Relaxed structures from a DFT study of a Ga vacancy near the interface of SiO2 on the polar faces of GaN

They can include metastable forms and reference structures, such as a clean host or a free molecule. Learned potentials proposed many of the starting structures, and made any amorphous part.

A periodic cell (Ga78H6N75O73Si33, charge +4, net moment 1 μB), relaxed in HSE06:
265
Lattice="11.4786 0 0 -0.4415 11.4701 0 0.483 -0.349 25.1699" pbc="T T T"
N 2.302 8.857 0.44
N 8.428 7.196 0.482
N 4.577 11.097 0.624
N 9.322 4.152 0.697
N 6.229 4.867 0.733
N 3.227 5.708 0.692
N 5.387 8.001 0.693
N 1.008 3.431 0.813
N 10.7 9.583 0.82
N 1.876 0.436 0.868
N 10.289 1.187 0.908
N 7.165 1.908 0.91
N 0.106 6.481 0.868
N 7.702 10.336 0.859
N 4.098 2.705 0.965
Ga 10.18 7.779 1.137
Ga 11.083 4.648 1.221
Ga 7.982 5.428 1.231
Ga 1.944 7.075 1.155
Ga 4.062 9.344 1.214
Ga 3.708 0.869 1.331
Ga 4.995 6.19 1.345
Ga 7.168 8.54 1.3
Ga 1.022 10.075 1.312
Ga 6.734 0.095 1.373
Ga 8.938 2.403 1.424
Ga 2.754 3.973 1.394
Ga 0.545 1.674 1.478
Ga 5.86 3.179 1.513
Ga 9.426 10.893 1.478
N 8.039 5.494 3.248
Ga 0.097 6.501 3.209
N 1.915 7.027 3.217
N 10.203 7.799 3.212
N 3.66 0.877 3.338
N 2.746 3.96 3.346
N 11.12 4.674 3.276
N 4.97 6.245 3.304
N 7.158 8.526 3.28
N 4.036 9.287 3.276
N 1.009 10.035 3.317
N 6.718 0.102 3.353
N 0.566 1.66 3.417
N 8.92 2.426 3.392
N 5.845 3.187 3.44
N 9.392 10.84 3.42
Ga 1.901 0.364 3.934
Ga 0.991 3.457 3.941
Ga 9.345 4.231 3.906
Ga 3.2 5.747 3.884
Ga 8.476 7.255 3.894
Ga 5.386 8.034 3.907
Ga 2.298 8.755 3.939
Ga 10.714 9.543 3.913
Ga 7.606 10.307 3.948
Ga 10.265 1.168 3.992
Ga 7.155 1.883 3.986
Ga 4.066 2.663 3.981
Ga 6.296 4.987 3.959
Ga 4.513 11.06 3.953
N 3.381 5.596 5.826
N 1.894 0.359 5.909
N 7.13 1.896 5.936
N 1.005 3.444 5.899
N 9.343 4.247 5.884
N 6.308 4.997 5.926
N 8.479 7.275 5.887
N 5.383 8.037 5.907
N 10.723 9.588 5.891
N 7.606 10.318 5.925
N 4.496 11.043 5.935
N 10.274 1.188 5.959
N 4.06 2.673 5.954
N 2.254 8.68 6.084
Ga 8.87 2.415 6.525
Ga 9.352 10.886 6.543
Ga 6.713 0.116 6.572
Ga 3.647 0.877 6.567
Ga 0.595 1.626 6.563
Ga 5.839 3.211 6.551
Ga 2.74 3.948 6.577
Ga 11.042 4.343 6.627
Ga 8.039 5.508 6.599
Ga 5.018 6.273 6.595
Ga 7.116 8.568 6.58
Ga 4.129 9.295 6.647
Ga 0.925 10.164 6.644
N 1.613 7.615 6.684
Ga 9.974 8.075 6.662
N 1.685 7.456 7.931
N 8.919 2.469 8.447
N 11.146 4.718 8.447
N 6.76 0.149 8.525
N 3.636 0.896 8.515
N 0.604 1.701 8.513
N 5.842 3.239 8.502
N 2.709 4.018 8.51
N 8.041 5.523 8.55
N 10.222 7.838 8.497
N 7.18 8.563 8.539
N 9.424 10.823 8.486
N 5 6.287 8.553
N 4.159 9.337 8.581
N 0.978 10.163 8.576
Ga 0.104 6.535 8.897
Ga 10.263 1.188 9.029
Ga 7.164 1.95 9.148
Ga 4.077 2.685 9.092
Ga 2.367 8.954 9.143
Ga 9.343 4.219 9.154
Ga 8.466 7.292 9.246
Ga 7.665 10.357 9.19
Ga 4.562 11.162 9.178
Ga 1.904 0.459 9.29
Ga 0.986 3.454 9.254
Ga 6.314 4.965 9.272
Ga 3.465 5.534 9.335
Ga 5.465 8.044 9.279
Ga 10.73 9.598 9.278
N 0.264 6.544 10.745
N 10.24 1.196 10.89
N 3.991 2.782 10.962
N 2.38 8.814 11.044
N 7.131 1.971 11.082
N 9.375 4.222 11.057
N 3.246 5.769 11.148
N 7.749 10.379 11.12
N 4.534 11.168 11.136
N 0.901 3.443 11.227
N 8.518 7.286 11.177
N 1.939 0.44 11.302
N 6.231 4.967 11.259
N 5.485 8.069 11.263
N 10.795 9.501 11.264
Ga 4.132 9.365 11.542
Ga 11.121 4.874 11.587
Ga 6.814 0.177 11.736
Ga 8.93 2.429 11.678
Ga 1.894 7.033 11.75
Ga 10.37 7.601 11.667
Ga 9.531 10.932 11.719
Ga 3.769 1.073 11.812
Ga 0.418 1.57 11.771
Ga 5.732 3.127 11.771
Ga 8.038 5.465 11.789
Ga 2.711 3.981 11.858
Ga 7.286 8.642 11.927
Ga 1.103 10.063 11.938
Ga 4.96 6.286 12.033
O 10.651 6.11 12.983
O 10.991 0.375 13.172
O 4.891 2.053 13.208
H 1.63 6.956 13.25
O 8.947 1.988 13.418
H 2.728 3.939 13.376
O 6.208 11.27 13.448
O 8.251 5.305 13.548
O 1.573 9.784 13.631
O 7.435 8.938 13.698
O 4.838 6.351 13.82
Si 9.667 5.603 14.234
Si 9.841 0.954 14.268
Si 7.099 10.355 14.43
O 8.538 11.121 14.695
Si 4.992 2.433 14.838
O 6.099 3.635 14.849
O 3.188 8.061 14.848
O 10.263 4.264 14.867
Si 2.435 9.488 14.96
O 3.598 10.624 14.984
Si 3.95 6.667 15.149
O 3.543 2.928 15.323
O 2.837 5.481 15.31
O 9.675 6.835 15.264
O 10.606 1.708 15.453
O 5.464 1.196 15.733
O 1.032 3.485 15.684
O 6.145 10.255 15.735
Si 10.941 3.231 15.924
Si 2.528 4.025 15.954
O 7.412 5.853 15.989
Si 4.774 11.083 16.012
Si 6.812 4.332 16.146
O 1.55 9.536 16.284
Si 8.557 6.947 16.429
O 4.795 6.802 16.548
O 8.232 8.523 16.639
O 7.939 3.314 16.676
O 10.532 9.862 16.854
O 5.646 4.463 17.261
O 10.371 3.397 17.435
O 2.663 4.122 17.528
Si 0.52 9.572 17.508
Si 9.058 9.641 17.494
O 4.264 10.823 17.513
O 8.15 10.964 17.676
O 9.145 6.459 17.849
Si 5.297 5.939 17.857
Si 8.848 3.212 18.026
O 0.55 8.146 18.295
O 0.946 10.769 18.528
O 6.636 6.43 18.666
O 8.617 1.82 18.786
Si 2.784 4.867 18.938
O 4.1 5.816 18.925
Si 4.926 -0.177 19.049
Si 8.055 0.321 18.98
Si 8.162 5.963 19.043
O 9.409 9.185 19.013
O 8.378 4.358 19.078
O 6.467 0.271 19.152
O 1.492 5.794 19.227
O 4.043 1.154 19.333
Si 1.015 7.292 19.59
Si 1.225 -0.143 20.045
O 2.944 3.656 19.972
O 4.075 10.036 20.019
O 2.28 8.052 20.247
O 1.655 1.403 20.25
Si 3.133 2.095 20.29
O 8.199 11.097 20.331
O 8.626 6.613 20.44
Si 9.462 10.102 20.353
O 10.74 11.073 20.497
O 11.264 7.136 20.667
Si 2.893 9.382 20.92
O 1.731 10.492 21.055
Si 9.785 7.37 21.266
O 9.485 8.947 21.478
O 3.895 2.186 21.72
O 5.356 0.052 22.323
O 3.227 8.924 22.47
Si 4.802 1.466 22.807
O 9.662 6.749 22.808
O 4.931 4.496 23.444
O 5.707 8.956 23.428
O 5.992 2.229 23.622
O 9.768 2.214 23.605
O 8.347 4.414 23.626
O 2.317 5.022 23.58
O 6.948 6.552 23.648
O 1.103 7.635 23.599
O 11.059 4.578 23.66
Ga 5.6 10.699 23.745
O 1.115 1.183 23.781
O 4.245 6.914 23.818
O 8.286 8.623 23.835
Si 2.284 8.701 23.762
O 7.778 -0.245 23.852
Ga 6.588 3.984 23.919
Ga 0.764 5.887 23.852
Si 8.504 7.039 23.89
O 1.599 10.173 23.898
O 9.903 10.626 23.869
O 3.704 0.968 23.979
Si 9.751 3.741 24.036
Si 3.784 5.37 24.049
Ga 10.841 0.873 24.069
Si 5.716 7.55 24.075
Si 8.428 10.151 24.247
Si 2.302 0.248 24.262
H 1.518 2.98 24.962
H 11.137 9.403 24.978
H 7.613 1.522 25.055
H 4.695 2.364 25.12

A periodic cell (Ga78H6N75O73Si33, charge +3), relaxed in HSE06:
265
Lattice="11.4786 0 0 -0.4415 11.4701 0 0.483 -0.349 25.1699" pbc="T T T"
N 2.303 8.851 0.445
N 8.431 7.195 0.488
N 4.575 11.096 0.631
N 9.329 4.154 0.701
N 6.228 4.866 0.737
N 3.228 5.706 0.692
N 5.386 8 0.7
N 1.01 3.434 0.823
N 0.111 6.476 0.835
N 10.701 9.579 0.827
N 1.877 0.434 0.871
N 10.29 1.186 0.913
N 7.166 1.907 0.914
N 7.702 10.337 0.862
N 4.096 2.705 0.969
Ga 10.19 7.769 1.15
Ga 11.087 4.654 1.245
Ga 7.981 5.426 1.24
Ga 1.948 7.067 1.186
Ga 4.06 9.34 1.231
Ga 3.708 0.871 1.348
Ga 7.167 8.538 1.31
Ga 1.026 10.07 1.323
Ga 6.734 0.095 1.385
Ga 8.939 2.405 1.431
Ga 2.757 3.98 1.419
Ga 4.989 6.186 1.366
Ga 0.548 1.676 1.486
Ga 5.857 3.179 1.522
Ga 9.428 10.891 1.485
N 8.041 5.491 3.25
N 1.922 7.018 3.215
N 10.212 7.792 3.219
N 3.663 0.875 3.344
N 11.123 4.678 3.286
N 4.971 6.243 3.305
Ga 0.114 6.501 3.27
N 7.162 8.525 3.283
N 4.034 9.284 3.281
N 1.013 10.031 3.322
N 6.718 0.1 3.359
N 0.566 1.658 3.42
N 8.923 2.426 3.396
N 5.846 3.185 3.444
N 2.748 3.959 3.351
N 9.393 10.838 3.423
Ga 1.904 0.362 3.941
Ga 9.345 4.231 3.916
Ga 8.477 7.25 3.899
Ga 5.385 8.023 3.917
Ga 10.718 9.543 3.918
Ga 10.268 1.167 3.999
Ga 7.154 1.884 3.994
Ga 4.063 2.669 4.001
Ga 1.003 3.456 3.954
Ga 6.29 4.989 3.975
Ga 3.214 5.734 4.004
Ga 2.297 8.738 3.956
Ga 7.606 10.304 3.956
Ga 4.511 11.055 3.964
N 1.895 0.359 5.911
N 7.135 1.892 5.94
N 1.017 3.437 5.903
N 9.356 4.249 5.89
N 6.325 4.995 5.931
N 3.275 5.699 5.877
N 8.489 7.273 5.887
N 5.388 8.028 5.904
N 10.719 9.593 5.894
N 7.607 10.313 5.929
N 4.494 11.031 5.941
N 10.278 1.188 5.963
N 4.061 2.659 5.963
N 2.236 8.691 6.094
Ga 8.875 2.418 6.523
Ga 5.832 3.218 6.54
Ga 2.774 4.04 6.534
Ga 4.929 6.234 6.542
Ga 9.351 10.887 6.543
Ga 6.71 0.111 6.568
Ga 3.65 0.88 6.563
Ga 0.607 1.636 6.561
Ga 11.062 4.347 6.622
Ga 8.035 5.506 6.597
Ga 7.11 8.554 6.576
Ga 4.12 9.271 6.638
Ga 0.927 10.164 6.64
N 1.567 7.635 6.699
Ga 9.983 8.073 6.661
N 1.653 7.477 7.946
N 8.921 2.47 8.447
N 11.148 4.723 8.446
N 6.761 0.148 8.524
N 3.636 0.893 8.517
N 0.602 1.703 8.514
N 5.844 3.236 8.499
N 2.713 4.015 8.501
N 5.006 6.282 8.54
N 10.214 7.843 8.5
N 7.181 8.563 8.537
N 9.422 10.826 8.488
N 8.046 5.524 8.551
N 4.158 9.334 8.58
N 0.976 10.169 8.579
Ga 0.106 6.543 8.888
Ga 10.265 1.191 9.023
Ga 7.163 1.952 9.137
Ga 4.071 2.691 9.071
Ga 9.347 4.222 9.146
Ga 2.365 8.953 9.134
Ga 0.998 3.46 9.234
Ga 8.463 7.292 9.24
Ga 7.663 10.355 9.182
Ga 4.561 11.159 9.165
Ga 1.903 0.46 9.28
Ga 6.308 4.97 9.251
Ga 3.462 5.54 9.304
Ga 5.462 8.03 9.258
Ga 10.73 9.6 9.27
N 0.26 6.546 10.742
N 10.24 1.196 10.888
N 3.992 2.779 10.951
N 2.378 8.816 11.04
N 7.133 1.97 11.076
N 9.375 4.222 11.054
N 3.245 5.771 11.129
N 7.748 10.379 11.117
N 4.536 11.166 11.13
N 0.902 3.445 11.218
N 8.518 7.286 11.177
N 1.938 0.439 11.301
N 6.231 4.966 11.252
N 5.487 8.065 11.253
N 10.795 9.502 11.262
Ga 4.134 9.36 11.517
Ga 11.122 4.873 11.573
Ga 6.812 0.177 11.724
Ga 8.93 2.429 11.67
Ga 1.896 7.03 11.737
Ga 10.37 7.602 11.656
Ga 9.532 10.931 11.708
Ga 3.768 1.072 11.793
Ga 0.421 1.575 11.755
Ga 5.731 3.127 11.75
Ga 2.715 3.984 11.837
Ga 8.035 5.463 11.779
Ga 7.283 8.64 11.916
Ga 1.104 10.062 11.931
Ga 4.956 6.285 12.013
O 10.654 6.106 12.982
O 10.989 0.373 13.17
O 4.89 2.056 13.202
H 1.64 6.956 13.24
O 6.657 -0.177 13.446
O 8.952 1.997 13.415
H 2.735 3.948 13.357
O 8.249 5.306 13.543
O 1.561 9.782 13.633
O 7.429 8.948 13.691
O 4.829 6.358 13.807
Si 9.666 5.604 14.225
Si 9.842 0.956 14.26
Si 7.098 10.365 14.42
O 8.536 11.127 14.7
Si 4.989 2.433 14.826
O 6.096 3.635 14.85
O 10.256 4.27 14.877
O 3.181 8.062 14.858
Si 2.429 9.489 14.955
O 3.593 10.624 14.982
Si 3.949 6.668 15.139
O 3.541 2.928 15.321
O 2.836 5.482 15.308
O 9.67 6.837 15.257
O 10.605 1.709 15.45
O 5.457 1.199 15.73
O 1.029 3.486 15.685
O 6.143 10.259 15.726
Si 10.937 3.231 15.921
Si 2.526 4.026 15.948
O 7.409 5.851 15.989
Si 4.771 11.085 16.004
Si 6.811 4.329 16.144
O 1.548 9.541 16.285
Si 8.556 6.946 16.424
O 4.797 6.796 16.54
O 8.23 8.521 16.64
O 7.938 3.313 16.674
O 10.531 9.861 16.854
O 5.649 4.46 17.264
O 10.37 3.392 17.436
O 2.662 4.124 17.523
Si 0.519 9.572 17.508
Si 9.055 9.641 17.492
O 4.268 10.819 17.508
O 8.147 10.964 17.675
O 9.145 6.456 17.843
Si 5.297 5.939 17.852
Si 8.846 3.211 18.024
O 0.551 8.146 18.294
O 0.944 10.77 18.527
O 6.636 6.431 18.661
O 8.613 1.819 18.785
Si 2.784 4.866 18.935
O 4.101 5.816 18.921
Si 4.924 -0.18 19.045
Si 8.052 0.319 18.98
Si 8.163 5.965 19.039
O 9.406 9.187 19.011
O 8.377 4.358 19.074
O 6.465 0.269 19.152
O 1.494 5.795 19.226
O 4.04 1.151 19.322
Si 1.014 7.293 19.593
Si 1.226 -0.144 20.047
O 2.946 3.653 19.965
O 4.072 10.035 20.017
O 2.281 8.053 20.243
O 1.659 1.402 20.25
Si 3.139 2.093 20.289
O 8.199 11.096 20.329
O 8.626 6.616 20.434
Si 9.463 10.101 20.353
O 10.739 11.075 20.493
O 11.259 7.137 20.66
Si 2.894 9.379 20.927
O 1.73 10.489 21.054
Si 9.784 7.367 21.272
O 9.486 8.947 21.476
O 3.912 2.18 21.709
O 5.352 0.042 22.337
O 3.232 8.921 22.47
Si 4.806 1.463 22.813
O 9.652 6.748 22.806
O 4.933 4.496 23.445
O 5.709 8.953 23.433
O 5.999 2.229 23.616
O 9.774 2.218 23.607
O 8.348 4.412 23.631
O 11.054 4.587 23.642
O 2.321 5.018 23.576
O 1.113 7.63 23.585
O 6.949 6.554 23.655
O 1.114 1.174 23.779
O 4.246 6.912 23.818
O 8.292 8.625 23.836
Si 2.291 8.694 23.771
Ga 5.593 10.693 23.767
O 7.775 -0.249 23.851
Ga 6.587 3.987 23.936
Ga 0.773 5.884 23.898
Si 8.504 7.04 23.9
O 1.614 10.172 23.898
O 9.899 10.63 23.868
O 3.698 0.981 23.977
Si 9.757 3.747 24.04
Ga 10.841 0.876 24.084
Si 3.784 5.367 24.058
Si 5.715 7.548 24.088
Si 2.304 0.247 24.27
Si 8.427 10.152 24.253
H 1.521 2.992 24.972
H 11.141 9.395 24.985
H 7.614 1.521 25.059
H 4.683 2.364 25.125

A periodic cell (Ga78H6N75O73Si33, charge +3), relaxed in HSE06:
265
Lattice="11.4786 0 0 -0.4415 11.4701 0 0.483 -0.349 25.1699" pbc="T T T"
N 2.294 8.873 0.447
N 8.415 7.211 0.486
N 4.562 11.122 0.644
N 9.309 4.17 0.714
N 3.207 5.73 0.721
N 5.373 8.009 0.722
N 6.202 4.892 0.764
N 0.089 6.492 0.847
N 10.697 9.597 0.827
N 1.868 0.45 0.884
N 10.282 1.204 0.923
N 7.15 1.927 0.92
N 1.006 3.455 0.865
N 7.693 10.353 0.862
N 4.065 2.739 1.011
Ga 10.169 7.792 1.146
Ga 7.963 5.445 1.247
Ga 1.921 7.097 1.177
Ga 4.052 9.364 1.238
Ga 11.067 4.667 1.252
Ga 7.159 8.555 1.312
Ga 1.021 10.085 1.336
Ga 6.726 0.112 1.391
Ga 3.693 0.894 1.367
Ga 8.925 2.418 1.44
Ga 4.962 6.208 1.4
Ga 0.539 1.687 1.504
Ga 5.842 3.195 1.533
Ga 2.739 4.023 1.478
Ga 9.421 10.905 1.486
N 1.877 7.056 3.206
N 10.184 7.808 3.204
N 11.099 4.692 3.298
N 8.01 5.504 3.26
Ga 0.074 6.517 3.254
N 7.158 8.541 3.279
N 4.036 9.308 3.277
N 1.018 10.033 3.332
N 6.716 0.115 3.362
N 3.65 0.908 3.364
N 0.567 1.669 3.438
N 8.911 2.433 3.402
N 2.732 4.036 3.437
N 4.915 6.266 3.368
N 9.397 10.847 3.424
N 5.829 3.202 3.456
Ga 9.318 4.24 3.927
Ga 8.462 7.262 3.906
Ga 5.391 8.062 3.927
Ga 10.717 9.543 3.921
Ga 1.898 0.359 3.97
Ga 10.262 1.175 4.008
Ga 7.142 1.898 4.004
Ga 4.047 2.7 4.02
Ga 0.97 3.47 3.978
Ga 6.262 5.005 3.986
Ga 3.135 5.839 4.011
Ga 2.314 8.75 3.981
Ga 7.609 10.321 3.961
Ga 4.507 11.082 3.971
N 1.901 0.275 5.93
N 7.108 1.91 5.945
N 0.983 3.439 5.918
N 9.307 4.241 5.894
N 6.236 5.027 5.938
N 8.484 7.259 5.885
N 5.442 8.069 5.897
N 10.749 9.537 5.885
N 7.631 10.332 5.927
N 4.493 11.066 5.939
N 10.279 1.18 5.965
N 4.005 2.762 5.974
N 3.052 6.067 6.06
N 2.365 8.495 6.064
Ga 8.86 2.401 6.537
Ga 6.717 0.116 6.58
Ga 3.63 0.905 6.575
Ga 0.615 1.58 6.575
Ga 5.81 3.231 6.572
Ga 2.681 4.076 6.602
Ga 11.009 4.328 6.649
Ga 7.995 5.506 6.614
Ga 4.973 6.341 6.618
N 2.051 7.089 6.58
Ga 7.151 8.579 6.587
Ga 4.135 9.279 6.62
Ga 1.016 9.97 6.623
Ga 9.392 10.865 6.55
Ga 9.992 8.03 6.661
N 2 7.07 8.098
N 6.774 0.137 8.525
N 3.648 0.906 8.511
N 0.621 1.662 8.513
N 8.925 2.453 8.452
N 5.844 3.233 8.506
N 2.713 4.027 8.508
N 11.143 4.699 8.459
N 10.272 7.798 8.482
N 7.224 8.558 8.535
N 9.454 10.802 8.486
N 8.033 5.507 8.553
N 5.026 6.292 8.55
N 4.172 9.325 8.56
N 1.028 10.076 8.557
Ga 0.216 6.524 8.867
Ga 10.277 1.172 9.026
Ga 7.16 1.946 9.148
Ga 4.057 2.728 9.08
Ga 3.261 5.779 9.133
Ga 2.385 8.808 9.09
Ga 1.002 3.434 9.234
Ga 9.343 4.214 9.157
Ga 8.498 7.267 9.237
Ga 7.687 10.349 9.188
Ga 4.559 11.149 9.156
Ga 1.926 0.395 9.257
Ga 6.267 4.975 9.271
Ga 5.493 8.039 9.253
Ga 10.769 9.562 9.256
N 0.266 6.526 10.738
N 10.247 1.184 10.887
N 3.995 2.767 10.951
N 3.236 5.791 11.039
N 2.389 8.788 11.02
N 7.135 1.96 11.08
N 9.373 4.209 11.06
N 7.761 10.371 11.118
N 4.541 11.156 11.119
N 0.911 3.427 11.21
N 8.529 7.273 11.171
N 5.502 8.064 11.238
N 10.807 9.483 11.246
N 1.945 0.411 11.277
N 6.229 4.956 11.255
Ga 4.135 9.346 11.492
Ga 11.129 4.858 11.564
Ga 10.385 7.581 11.644
Ga 6.814 0.164 11.722
Ga 0.438 1.558 11.74
Ga 8.934 2.415 11.671
Ga 1.907 7.008 11.739
Ga 9.549 10.914 11.703
Ga 3.768 1.061 11.776
Ga 5.729 3.119 11.753
Ga 2.736 4.021 11.779
Ga 8.031 5.453 11.781
Ga 7.291 8.628 11.912
Ga 1.124 10.032 11.905
Ga 4.924 6.274 11.96
O 10.66 6.087 12.979
O 10.993 0.354 13.166
O 4.894 2.041 13.197
H 1.642 6.945 13.241
H 2.767 4.028 13.304
O 6.66 -0.187 13.443
O 8.957 1.981 13.416
O 8.248 5.304 13.545
O 1.574 9.777 13.616
O 7.431 8.938 13.688
O 4.801 6.359 13.763
Si 9.669 5.594 14.22
Si 9.848 0.939 14.255
Si 7.1 10.355 14.417
O 8.539 11.114 14.704
Si 4.988 2.424 14.817
O 6.096 3.627 14.844
O 10.247 4.257 14.878
O 3.179 8.058 14.866
Si 2.429 9.484 14.946
O 3.591 10.621 14.986
Si 3.947 6.659 15.113
O 3.538 2.921 15.305
O 2.834 5.476 15.302
O 9.677 6.827 15.255
O 10.611 1.694 15.447
O 5.455 1.195 15.731
O 1.027 3.479 15.674
O 6.144 10.253 15.725
Si 10.936 3.217 15.914
Si 2.524 4.018 15.933
O 7.417 5.837 15.992
Si 4.773 11.08 16.002
Si 6.814 4.315 16.138
O 1.538 9.541 16.272
Si 8.561 6.936 16.419
O 4.811 6.778 16.51
O 8.232 8.511 16.637
O 7.939 3.296 16.672
O 10.527 9.863 16.859
O 5.653 4.446 17.262
O 10.372 3.378 17.433
O 2.659 4.111 17.512
Si 0.519 9.575 17.501
Si 9.05 9.634 17.49
O 4.273 10.818 17.511
O 8.139 10.954 17.679
Si 5.3 5.931 17.831
O 9.149 6.453 17.842
Si 8.848 3.201 18.02
O 0.552 8.152 18.297
O 0.95 10.773 18.52
O 6.635 6.424 18.652
O 8.614 1.813 18.789
Si 2.784 4.864 18.916
O 4.098 5.817 18.896
Si 4.925 -0.182 19.046
Si 8.051 0.315 18.983
Si 8.162 5.958 19.031
O 9.4 9.178 19.011
O 8.38 4.352 19.069
O 6.465 0.267 19.165
O 1.493 5.793 19.214
O 4.042 1.15 19.331
Si 1.014 7.288 19.588
Si 1.226 -0.144 20.038
O 2.947 3.656 19.957
O 4.07 10.034 20.022
O 2.28 8.044 20.248
O 1.66 1.401 20.253
Si 3.138 2.097 20.287
Si 9.463 10.097 20.348
O 8.199 11.091 20.333
O 8.622 6.61 20.43
O 10.738 11.075 20.482
O 11.259 7.127 20.661
Si 2.888 9.377 20.923
O 1.721 10.482 21.049
Si 9.78 7.364 21.263
O 9.492 8.945 21.474
O 3.903 2.195 21.715
O 5.322 0.056 22.36
O 3.221 8.92 22.472
Si 4.793 1.486 22.827
O 9.638 6.753 22.806
O 4.902 4.491 23.48
O 5.686 8.97 23.474
O 5.996 2.243 23.627
O 9.757 2.234 23.621
O 2.297 5.034 23.608
O 1.095 7.655 23.603
O 8.326 4.428 23.655
O 11.036 4.602 23.659
O 6.932 6.569 23.663
O 1.104 1.201 23.801
O 4.234 6.916 23.837
O 8.28 8.641 23.832
Si 2.279 8.717 23.772
Ga 5.58 10.716 23.783
O 7.763 -0.233 23.854
Ga 0.747 5.907 23.898
Si 8.49 7.055 23.896
O 1.617 10.201 23.896
O 9.889 10.649 23.872
O 3.686 1.024 24.002
Ga 6.567 4.001 23.951
Ga 10.831 0.894 24.091
Si 9.738 3.762 24.054
Si 3.763 5.378 24.083
Si 5.699 7.557 24.108
Si 2.297 0.274 24.282
Si 8.416 10.169 24.252
H 1.542 3.017 25.015
H 11.142 9.416 24.985
H 7.596 1.542 25.065
H 4.617 2.411 25.164
